Computed values

* InW$_3$ (No. 225): PET-MAD-S 1.6 (machine-learned potential) (remark: doubtful: the cell and its end members may not have kept one structure) mixing energy relative to W and In in the Im$\bar{3}$m structure 588.8 meV per atom
* In3W (Fm-3m): PET-OMat-S (machine-learned potential) (remark: doubtful: the cell and its end members may not have kept one structure) mixing energy relative to W and In in the Im$\bar{3}$m structure 889.6 meV per atom